Formula & System & Method & Intrinsic atomic orbital charge summed over the explicit outer waters [e] \\
\hline
aqueous [MoF2(H2O)4]⁺ & octahedral, quartet & ωB97M-V/SMD//B3LYP-D4 with 12 explicit outer waters & 0.50 \\